Calculated properties

## ScAgAs2, (101) film, about 11 Å thick (on the ordered crystal's own axes), with Li for the outermost Ag
LDA results
density of states within about 0.2 eV of the Fermi energy: 0.424 states/eV per atom

## W4SnS10 (Cm)
HISS results
theoretical direct band gap: 0.224 eV

## platinum(110) surface (I4/mmm, No. 139), 16.6 Å film
r2SCAN+SOC results
remark: doubtful: it includes the strain energy of another functional's geometry
surface energy σ: 1.55 J m-2
experiment: Pt (Fm-3m): mean surface energy 2.28 J/m² (at the melting point)

## Co₄Mn(101) surface (I4/m, No. 87), 8.7 Å film
r2SCAN results
net spin moment: 2.19 μB/atom